## Au2AlF5 (space group Immm)
DFT-PBEsol results
electronic DOS in a window of about ±0.2 eV centered on the Fermi energy: 0.464 states/eV per atom

## Cs₂BaCd₂S₄ (space group C2/m)
DFT-PBEsol results
me*: 0.28 m₀

## SiN₂ (space group Pa-3), biaxial ε∥ = -1.2%, (001) plane
DFT (LDA) results
remark: doubtful
hole conductivity effective mass (directional harmonic mean): 0.720 m₀

## TaAl₂ (space group Pnma)
DFT-r2SCAN results
E_f: -0.3 eV/atom